Calculated properties

Crystal  Space group  Case  Method  Result
triclinic Sb₄In₂Se₃S₅Cl₂  #1  -  GGA-PBEsol  cell parameter a 6.496 Å; length of lattice vector b 7.781 Å; c-axis length 8.291 Å; mean interatomic distance between selenium and its 3 nearest neighbouring atoms 2.740 Å; mean interatomic distance between sulfur and its 3 nearest neighbouring atoms 2.619 Å
wolframite-type InVO4  P2/c  Cu substituting for In, 1 in 4  HSE06 hybrid DFT  cell parameter a 4.629 Å; length of lattice vector b 5.625 Å; c-axis length 4.885 Å; average bond length at the dopant site (6 nearest neighbors) 2.051 Å; volume change per atom -2.821 %
triclinic Cs₆Pt₃CP₅  #1  dopants on mutually distant sites  r2SCAN meta-GGA  cell parameter a 9.254 Å; length of lattice vector b 10.28 Å; c-axis length 10.29 Å; closest separation of the C atom pair 5.135 Å
orthorhombic tantalum oxide Ta₂O₅  #59  tantalum-site vanadium, doped with 12.5% vanadium  HSE06 hybrid DFT  cell parameter a 3.807 Å; length of lattice vector b 12.82 Å; c-axis length 3.883 Å; average bond length at the dopant site (6 nearest neighbors) 1.910 Å; volume change per atom -1.665 %